First-principles data

formula & symmetry & case & method & remark & formation energy [eV] \\
\hline
B1 ScP & - & neutral O interstitial defect, 32-atom cell, P-rich & PW91 & doubtful: it includes the strain energy of another functional's geometry & -1.18 \\
ordered Pt$_5$TlAs$_{0.5}$P$_{0.5}$ & Pmmm, No. 47 & neutral P on the Pt site (site 4 of 5), 28-atom cell, from the pure elements & DFT (PBEsol) & - & 1.59 \\